Calculated properties

monoclinic ZrO$_{2}$, pair made of chlorine at the oxygen position and magnesium at the zirconium position ($\mathrm{Cl_{O}}$–$\mathrm{Mg_{Zr}}$), defect charge +3, O site with CN = 3, C1 point symmetry
functional: PBEsol at r2SCAN's lattice
⟨d(Cl–O)⟩ over 2 O neighbors of the defect Cl: 1.671 Å